{"formula": "Au₂BaO₂", "sg": "Fddd", "case": "substitutional La on the Ba site (La_{Ba}), 1/6 substitution", "xc": "HSE06", "substitution energy [eV]": 0.20}
{"formula": "Ca₅SrSe₆", "sg": "C2/m", "case": "substitutional Cl on the Se site (Cl_{Se}) (site 1 of 2), 1/18 substitution", "xc": "LDA", "remark": "doubtful: it includes the strain energy of another functional's geometry", "substitution energy [eV]": -0.02}
{"formula": "MoHf₃C₄", "sg": "P-1", "case": "substitutional N on the C site (N_{C}) (next to 5 Hf and 1 Mo), 1/16 substitution", "xc": "r2SCAN", "remark": "doubtful", "substitution energy [eV]": -1.79}
{"formula": "BiSn₇Ni₆", "sg": "Pm", "case": "substitutional Pb on the Sn site (Pb_{Sn}) (site 5 of 7), 1/14 substitution", "xc": "AM05", "remark": "doubtful: it includes the strain energy of another functional's geometry", "substitution energy [eV]": 0.71}